r²SCAN+D3(BJ) predicts that Hf2VTe6 [C2/m] has a net spin moment of 0.01 μB/atom.
DFT (r2SCAN) gives MnFeCo5 [#10] a theoretical electronic band gap of 0.00 eV.
DFT (r2SCAN) predicts that a potassium dopant on a cesium site in CsRbH2 [#123] (1 of 8 replaced) has a theoretical largest eigenvalue gap in the neighborhood of the Fermi level of 2.780 eV and a theoretical occupied-unoccupied gap of 2.780 eV.
HSE06+D3 predicts that an antimony dopant on a sulfur site in sulfur trioxide [#14] (Sb doping level: 25%) has a theoretical occupied-unoccupied gap of 2.468 eV, a M_tot per cell of 1 μB and a largest atomic spin magnetic moment of 0.769 μB.
mBEEF predicts that Ba4Ca2SnGeTe8 [#12] (remark: doubtful: it includes the strain energy of another functional's geometry) has an energy of mixing ΔE_mix (reference states: Ba2CaSnTe4 and Ba2CaGeTe4, both in space group P2/m) of 2.188 meV per atom.
DFT (r2SCAN) gives a lead dopant on an indium site in Li2InAlSe4 [#121] (1 of 4 replaced) an energy of substitution of 1.32 eV.
MACE-MPA-0+D3(BJ) (machine-learned potential) predicts that GaAlS2Se [Cmc21] has a ΔHf of -0.82 eV/atom.
PBEsol+D3(BJ) predicts that K2SiP2 [#72] has a theoretical electronic band gap of 1.17 eV.
DFT (r2SCAN) predicts that a neutral Al interstitial in Sr2Zn4InAl3 [P-4m2] (30-atom cell) has a largest host-atom relaxation distance of 2.414 Å.
WC gives BaMnP2Se8(11-20) [#147] (film 9.1 angstroms in thickness) a net spin moment of 0.25 μB/atom.
HISS+SOC gives Ti2SnO6(10-11) [#162] (film 12.4 angstroms in thickness) an ionization potential (IP) of 9.11 eV.
hybrid DFT (HSE06) predicts that the (100) surface of K2CaBr4 [C2/m] (6.1 Å film) has a surface energy per unit area of 0.15 J m-2.
DFT (r2SCAN) predicts that a lithium dopant on a titanium site in ramsdellite titanium dioxide (1 of 8 replaced) has a M_tot per cell of 3 μB and a largest atomic spin magnetic moment of 1.010 μB.
HSE12 gives SnGe3SeTe3 [#6] a theoretical largest eigenvalue gap in the neighborhood of the Fermi level of 0.704 eV and a theoretical occupied-unoccupied gap of 0.704 eV.
DFT (LDA) predicts that a neutral vacancy on the sodium sublattice in α-sodium alanate (vs. pure elements, 60 atoms/cell) (remark: doubtful: it includes the strain energy of another functional's geometry) has an E_form of 3.99 eV.
hybrid DFT (HSE06) predicts that Fe2Sn13(001) [#2] (film 15.7 angstroms in thickness) has an E_vac − EF of 4.42 eV.
hybrid DFT (HSE06) predicts that Ti4TaRu(010) [#12] (film 8.9 angstroms in thickness) has an E_vac − EF of 4.58 eV.
WC predicts that SrZn2Al5(010) [#71] (film 18.3 angstroms in thickness) has a mean density of states in a window of roughly ±0.2 eV centred on EF of 0.364 states/eV per atom.
hybrid DFT (HSE06) predicts that Mo3W3Ir4Ni2 [Imm2] has a mean density of states in a window of roughly ±0.4 eV centred on EF of 0.605 states/eV per atom.
DFT (PBEsol) gives BaMgAl2Si(010) [#44] (film 9.2 angstroms in thickness) a theoretical electronic band gap of 0.00 eV.
DFT (r2SCAN) predicts that ScRh4 [#12] has an a-axis length of 8.652 Å, a unit-cell edge length b of 3.921 Å and a unit cell dimension c of 6.120 Å.
TM predicts that Cd2HgSeTe2(010) [#36] (film 3.9 angstroms in thickness) (remark: doubtful: it includes the strain energy of another functional's geometry) has a surface energy per unit area of 0.23 J m-2.
WC gives LaAl2Si2 [#139] a mean density of states in a window of roughly ±0.4 eV centred on EF of 0.520 states/eV per atom.
DFT (r2SCAN) gives a bromine dopant on a tellurium site (next to 3 Cd and 1 Mg) in Mg3Cd3S4Te2 [#156] (1 of 8 replaced) (remark: doubtful) an energy of substitution of 0.06 eV.
DFT (PBEsol) predicts that Th2NBiO [#119] has an atomic volume of 21.1 Å³ per atom.
HSE03 predicts that the (10-10) surface of NiCuAl4 [P-3m1] (9.8 Å film) has a theoretical electronic band gap of 0.00 eV.
PET-MAD-S 1.6 (machine-learned potential) predicts that La3AlGa3 [#44] has an atomic volume of 26.4 Å³ per atom.
hybrid DFT (HSE06) gives SrPb2C3O9 [#5] a theoretical electronic band gap of 5.04 eV.
hybrid DFT (HSE06) predicts that a calcium dopant on a lanthanum site (next to 6 La, 2 Mg and 6 Zn) in MgLa4Zn3 [#47] (1 of 16 replaced) has an energy of substitution of 0.25 eV.
hybrid DFT (HSE06) gives a neutral selenium self-interstitial in Cd3Zn3S4Se2 [#1] (vs. pure elements, 36 atoms/cell) (remark: doubtful: it includes the strain energy of another functional's geometry) an E_form of 1.91 eV.
DFT (r2SCAN) gives Cs2FeF6 [P-3m1] an a-axis length of 6.131 Å, a unit cell dimension c of 5.002 Å, a calculated density of 4.442 g/cm³, a ⟨dNN⟩ of 2.126 Å and a shortest interatomic distance of 1.845 Å.
PBEsol+DMFT gives a lead dopant on a gallium site in Heusler MnRu2Ga [#225] (1 of 8 replaced) (remark: not the ground state) a largest long-lived d-shell local moment in the paramagnetic state of 3.013 μB and an instantaneous d-shell moment (maximum over sites) of 3.304 μB.